Computed values

When a Zn atom (neighbours O at 1.90, 2.00, 2.03 and 2.07 Å; nearest metal In at 2.90 Å) in amorphous oxide of In and Zn in the atomic ratio 1:1 (pristine, quenched model 4) is calculated with r2SCAN meta-GGA (remark: not checked against measurements; a learned potential made the glass), the Zn 1s binding energy shift in the initial-state approximation, relative to the Zn mean in the pristine film is 0.15 eV.
When an In atom (bonded to 6 O; 3.00 Å from the defect) at interstitial H (charge -1; as H on metal; nearest metals Zn at 1.6 Å, In at 2.1 Å, Zn at 2.8 Å, In at 3.0 Å and Ga at 3.3 Å) in InGaZnO<sub>4</sub> in the amorphous state is calculated with r2SCAN meta-GGA (remark: such values missed their lab check, which had only other elements; a learned potential made the glass; usually not the lowest form at this charge), the QCC C_Q for In-115 is -210 MHz and the quadrupolar asymmetry parameter η<sub>Q</sub> is 0.59.
We ran B2GP-PLYP-D3(BJ)//ωB97X-D3(BJ) on the reaction BiBr<sub>3</sub>(g) → BiBr<sub>2</sub>(g) + Br(g) (remark: not checked against measurements) and found that its dissociation energy at 0 K is 2.56 eV.
When the complexation reaction [Y(H<sub>2</sub>O)<sub>8</sub>]³⁺ + C<sub>3</sub>H<sub>2</sub>O<sub>4</sub>²⁻ = [Y(C<sub>3</sub>H<sub>2</sub>O<sub>4</sub>)(H<sub>2</sub>O)<sub>5</sub>]⁺ + 3 H<sub>2</sub>O in water (ligand, in any protonation state: malonate) is calculated with r2SCAN-D4/SMD//B3LYP-D4 with no outer waters (remark: the same calculation in ωB97M-V/SMD missed its lab check; the method's mean absolute error on like measurements is 8.8 log units), the base-10 logarithm of the binding constant K at 25 °C is 14.6.
We ran RPBE//r2SCAN+rVV10 on the reaction CHO2* → H* + CO2 at a full inhibitor layer of HCOOH (bound by HCOOH → CHO2* + ½ H2; 7.2 per nm²) on bare Mo(110) (1.54 nm² cell) (remark: r2SCAN+rVV10 missed its lab check on layers' densities and losses) and found that its reaction energy to the adsorbed products is 0.79 eV, its reaction energy ΔE, products fully separated is 0.65 eV and its energy cost of desorbing the volatile by-product is -0.14 eV.
When the reaction Al(C2H5)F2* → AlF2* + C2H5* on Al/Ir-terminated IrAl(110) is calculated with optB88-vdW//rev-vdW-DF2 (remark: this method puts whole depositions too far uphill), the ΔE<sub>rxn</sub> (species adsorbed separately) is -0.06 eV.
When CH<sub>3</sub>CH<sub>2</sub>CH<sub>2</sub>(a) → CH<sub>3</sub>CH<sub>2</sub>CH(a) + H(a) on the (110) face of CsCl-prototype RuSi terminated by both Ru and Si is calculated with harmonic transition-state theory on optB88-vdW//rev-vdW-DF2 (remark: the same calculation in rev-vdW-DF2 missed its lab check on barriers), the log10(k<sub>1</sub>/s⁻¹), forward step, T = 200 °C is 5.3, the log10(k<sub>1</sub>/s⁻¹), forward step, T = 300 °C is 6.6, the log10(k<sub>1</sub>/s⁻¹), forward step, T = 400 °C is 7.5 and the common logarithm of the rate constant of the back reaction in s⁻¹ per site, at 300 °C and unit coverages is 9.4.
When an individual molybdenum adatom on a two-monolayer pseudomorphic iridium film on Ru(0001) is calculated with RPBE (remark: the same calculation in r2SCAN+rVV10 missed its lab check on metal adatoms; the added element's arrangement is assumed), the E<sub>ads</sub> (vs. isolated atom, negative = bound) is -5.072 eV.
When tungsten on a lattice site in elemental silicon-I (charge 0, spin 1, about Td symmetry, nucleus: Si with 3 Si at 2.36 Å and 1 W at 2.45 Å, 2.45 Å from the atom with the most spin, mean of 4 alike) is calculated with HSE06 hybrid DFT, the Voronoi spin population of the atom is 0.021 electrons, the site-projected net spin of s character (PAW sphere) is -0.008 electrons, the p contribution to the site's PAW-sphere spin magnetisation is -0.026 electrons and the atomic d spin population ρ<sub>d</sub> (PAW sphere) is 0.012 electrons.
When the dissociation of AlBr<sub>3</sub>⁻ into AlBr<sub>2</sub>⁻ and Br in the gas phase is calculated with ωB97M-V//ωB97X-D3(BJ) (remark: not checked against measurements), the dissociation energy D_0 is 3.03 eV.
When tin on the hafnium site next to hydrogen in an interstitial position in monoclinic hafnium(IV) oxide (charge -1, C1 symmetry, local vibrational mode: the 3rd highest of 3) is calculated with r2SCAN meta-GGA, the ω<sub>harm</sub> is 972 cm⁻¹.
When interstitial Cr in alpha-quartz SiO2 [P3221] (with the pure elements as reservoirs) is calculated with rev-vdW-DF2 with HSE06 band edges (remark: a lower state may be missing; not checked against measurements), the formation energy with the Fermi level at midgap is 2.97 eV and the defect charge state q (E<sub>F</sub> at midgap) is 1 e.
When the reaction Si-N + HF → Si-F + H-N of one molecule with one Si-N bond in a-SiCN:H (21 at.% H, Si<sub>46</sub>N<sub>32</sub>C<sub>26</sub>H<sub>28</sub>) (one representative scissile bond of 1.73 Å making angles of 121° and 122° at N, first shells: 2 N and 2 C around the attacked Si, 3 Si around the leaving N) is calculated with PBE0-D3(BJ) on r2SCAN+rVV10 geometries (remark: the same calculation in r2SCAN+rVV10 missed its lab check on reaction energies; the glass is a bond-switching model; this glass's gap and easiest reactions may be those of defects; the attacked bond doesn't fully break), the reaction energy relative to the gas-phase molecule and the pristine glass (negative = exothermic) is 0.86 eV.
We ran DFT (PBEsol) on Ba:HfO<sub>2</sub> in the non-polar Pbcn phase, with Ba on 3.12% of cation sites and compensating V_O on 1.56% of O sites (in-plane cell vectors of the polar phase's (001) plane scaled by 0% biaxial strain, own orientation of lowest energy, one special quasi-random Hf<sub>31</sub>BaO<sub>63</sub> cell) (remark: not checked against measurements) and found that its short lattice constant of the pseudocubic cell is 5.020 Å, its intermediate pseudocubic lattice parameter is 5.249 Å and its largest of the three pseudocubic cell lengths is 5.614 Å.
When an O atom (bonded to 3 In at 2.06 to 2.15 Å) in amorphous 2:1:1 indium-gallium-zinc oxide (pristine, quenched model 4) is calculated with LAK on r2SCAN geometries (remark: such values missed their lab check; a learned potential made the glass), the ¹⁷O NMR quadrupolar coupling parameter C_Q is 5.05 MHz.
When the reaction O-[C3H9Si]* + Mo(MeCp)(CO)2(NO) → O-Mo(CO)2(NO)* + [C3H9Si]MeCp (Mo(MeCp)(CO)2(NO) = dicarbonyl(methylcyclopentadienyl)(nitrosyl)molybdenum) at a full inhibitor layer of (dimethylamino)trimethylsilane (bound by SiMe3(NMe2) + H* → SiC3H9* + C2H7N; 2.7 per nm²) on amorphous Al2O3 with 7.2 OH per nm² (1.11 nm² cell, gas at 10 Pa) is calculated with transition-state theory on optB88-vdW//r2SCAN+rVV10 (remark: not checked against measurements; one patch of a glass that a learned potential made; the slab has a lower form; with estimated vibrations), the log10 of the net rate per site in s⁻¹ at 150 °C, ignoring competing reactions is -31.3, the log10 of the net rate per site in s⁻¹ at 250 °C, ignoring competing reactions is -25.9 and the log10 of the net rate per site in s⁻¹ at 350 °C, ignoring competing reactions is -22.1.
We ran transition-state theory on r2SCAN+rVV10 on Mo(CO)6 adsorbed on amorphous WO<sub>3</sub> with an OH density of 4.1 nm⁻², as a model of native W oxide (surface cell area 1.46 nm²) (remark: not checked against measurements; one patch of a glass that a learned potential made) and found that its Arrhenius parameter E<sub>a</sub> of molecular desorption at 250 °C is 0.51 eV, its log10 of the pre-exponential factor for molecular desorption in s⁻¹ at 250 °C is 16.7, its decadic logarithm of the molecular desorption rate constant in s⁻¹ at 150 °C is 10.6, its decadic logarithm of the molecular desorption rate constant in s⁻¹ at 250 °C is 11.8, its decadic logarithm of the molecular desorption rate constant in s⁻¹ at 350 °C is 12.6 and its decadic logarithm of the molecular desorption rate constant in s⁻¹ at 450 °C is 13.1.
When the Ti(HI)NI adsorbate on the N/Ti-terminated TiN(100) facet is calculated with rev-vdW-DF2, the q<sub>Bader</sub>(ads) is -0.51 e, the work function shift on adsorption at 1 adsorbate per 1.07 nm² is 0.85 eV and the highest adsorbate normal-mode frequency (harmonic approximation) is 1432 cm⁻¹.
We ran scalar-relativistic r2SCAN on an isolated pair of neutral Ar and Ti atoms (lowest electronic state found) and found that its HOMO eigenvalue at an interatomic distance of 1.8 Å is -2.51 eV, its HOMO eigenvalue at an interatomic distance of 2 Å is -2.46 eV, its HOMO eigenvalue at an interatomic distance of 2.2 Å is -2.49 eV, its HOMO eigenvalue at an interatomic distance of 2.4 Å is -2.55 eV, its HOMO eigenvalue at an interatomic distance of 2.6 Å is -2.62 eV and its HOMO eigenvalue at an interatomic distance of 2.8 Å is -2.67 eV.
When the aqueous cleavage of the Ge-H bond of Ge(OH)3-H by HF2⁻ (3 further explicit waters, etchant at 1 mol/L, associative path) is calculated with ωB97M-V/SMD//B3LYP-D4 (remark: this method missed its lab check; ωB97M-V's barriers for Ge and SiGe are far above those from measured etch rates), the contribution of the gas-phase electronic energy to Δ‡G at T = 25 °C is -23.7 kJ mol⁻¹, the continuum solvation contribution to ΔG‡ at 25 °C is 75.6 kJ mol⁻¹, the ΔZPVE term in ΔG‡ (25 °C) is 6.5 kJ mol⁻¹, the thermal enthalpy term in the activation free energy at 25 °C is -1.6 kJ mol⁻¹ and the entropic contribution (−TΔS‡) to the Gibbs free energy of activation at 25 °C is 55.6 kJ mol⁻¹.
When an O atom (bonded to 2 In and 1 Ga; 3.29 Å from the defect) at an O vacancy holding two H (charge +2; as one H on metal and a hydroxyl; the missing O was bonded to 2 In and 1 Ga; nearest metals Ga at 1.9 Å, In at 2.3 Å, In at 2.3 Å, Ga at 3.6 Å and In at 3.7 Å) in amorphous In-Ga oxide (In:Ga = 1:1) is calculated with r2SCAN meta-GGA (remark: not checked against measurements; a learned potential made the glass; without the cell's charged background, about 0.2 eV higher per unit of positive charge; with the core hole its sign may differ), the O 1s binding energy shift in the initial-state approximation, relative to the O mean in the pristine film is 0.12 eV and the initial-state contribution to the O 1s binding energy shift, referenced to the same atom with no defect present is 0.01 eV.
When rutile TiO2 with 1 Y for Ti and 1 Ta for Ti in 8 formula units (lowest arrangement found, stress-free, space group Cm, the ideal rutile cell's axes a ≤ b) is calculated with PBEsol on r2SCAN+rVV10 geometries (remark: not checked against measurements), the a-axis Born effective charge averaged over the Ta atoms is 6.90 e, the mean Born effective charge Z*<sub>bb</sub> of Ta is 6.90 e, the mean cc component of the Born effective charge tensor of Ta is 8.51 e, the a-axis Born effective charge averaged over the O atoms is -2.84 e, the mean Born effective charge Z*<sub>bb</sub> of O is -2.84 e and the mean cc component of the Born effective charge tensor of O is -3.42 e.
We ran optB88-vdW//rev-vdW-DF2 on cyclo[CCHCH(O)CHCH]_ad → CHCH(O)CHCHC_ad on the (110) surface of W (remark: the same calculation in rev-vdW-DF2 missed its lab check) and found that its intrinsic activation energy of the surface step, from the adsorbed reactant is 0.42 eV.
When nitrogen on the tellurium site in 2H-molybdenum(IV) telluride [P6<sub>3</sub>/mmc] is calculated with r2SCAN+rVV10, the QTAIM charge of the N atom with the defect in the 0 charge state is -1.21 e and the QTAIM charge of the N atom with the defect in the -1 charge state is -1.23 e.